r2SCAN on r2SCAN+rVV10 geometries predicts that hexagonal 2H-MoSe2 (P63/mmc) with Mo sites 4.17% occupied by Sn (6.7×10²⁰ dopants/cm³) (ordered uncharged dopants in a bulk layered crystal, r2SCAN+rVV10-optimized lattice of the undoped material, spin-orbit effects ignored) (remark: not checked against measurements) has a change in VBM energy due to doping, with the host atom cores as reference of -0.097 eV, a remaining spectral weight at the top of the valence band of 65 %, a Sn contribution to the valence band maximum of 3.9 %, an exchange splitting of the valence band maximum (minority minus majority spin) of 0.100 eV, a shift of the conduction band minimum on doping, referenced to the host atomic cores of 0.000 eV and a retained spectral weight at the conduction band minimum (CBM) of 80 %.

r²SCAN predicts that a Ga atom (with a share of the trapped electrons; neighbours O at 1.90, 1.91 and 1.95 Å; nearest metal Ga at 2.50 Å; 1.36 Å from the defect) at an O vacancy (charge 0; the missing O was bonded to 3 Ga; nearest metals Ga at 1.4 Å, Ga at 1.8 Å, Ga at 2.2 Å, Ga at 3.4 Å and Ga at 3.4 Å) in a-In-Ga-O (cation ratio In:Ga = 1:5) (remark: a learned potential made the glass) has a change in s-orbital occupation in the atomic sphere relative to the same atom in the defect-free structure of 0.12.